InPN2, sheet, bilayer, one layer rotated by 180°, N directly above N
functional: LDA
calculated band-gap energy: 0.00 eV

TaNbPSbS2 (Cm), 1 + 1 superlattice
functional: PBE
average distance from Ta to its 5 nearest neighbors: 2.532 Å
average distance from Nb to its 5 nearest neighbors: 2.519 Å

HfZrTiSnO8 (C222, no. 21), SL with (m, n) = (2, 2)
functional: SevenNet-l3i5+D3(BJ) (machine-learned potential)
Voigt–Reuss–Hill shear modulus: 41.09 GPa
Young's modulus (Voigt–Reuss–Hill average): 114.3 GPa
Voigt-Reuss-Hill Poisson ratio ν_VRH: 0.391
longitudinal sound speed in the polycrystalline material: 6.316 km s⁻¹
transverse wave speed c_T in a polycrystalline solid: 2.671 km s⁻¹
θ_D from elastic constants: 377.1 K

WSe2 (tungsten selenide), sheet, bilayer, one layer rotated by 180°, Se directly above Se
functional: PBE+D3(BJ)
E_vac − E_CBM: 3.60 eV

Li2VSe2 (lithium vanadium selenide) (Fmm2, no. 42)
functional: PBE
calculated band-gap energy: 0.00 eV

WSSe, sheet, two monolayers stacked with a 180° twist, sulfur above tungsten
functional: LDA
remark: doubtful
E_vac − E_CBM: 3.59 eV

Al2SbAs (Pmm2, no. 25), SL with (m, n) = (3, 3)
functional: PET-MAD-S 1.6 (machine-learned potential)
formation energy per atom: -0.41 eV/atom

FeBr2 (iron bromide), sheet
functional: r2SCAN+rVV10
formation energy per atom: -0.82 eV/atom

intermetallic SrPtAl (P-6m2, no. 187)
functional: PET-OMat-S (machine-learned potential)
elastic stiffness coefficient c44: 21.20 GPa
maximum zone-centre vibrational frequency of the computational cell: 303.1 cm-1
Voigt-Reuss-Hill Poisson ratio ν_VRH: 0.377
longitudinal sound speed in the polycrystalline material: 3.278 km s⁻¹
transverse wave speed c_T in a polycrystalline solid: 1.457 km s⁻¹
θ_D from elastic constants: 167.2 K

Cs2V2I3Br3 (P-6m2, no. 187), SL with (m, n) = (1, 1)
functional: RPBE
net spin moment: 0.60 μB per atom

PdNiGeSi (Pm, no. 6)
functional: PET-OMat-S (machine-learned potential)
formation energy per atom: -0.42 eV/atom

HfZrS2SeTe (Cm, no. 8), SL with (m, n) = (1, 1)
functional: r2SCAN+D3(BJ)
V/N: 25.5 Å^3/atom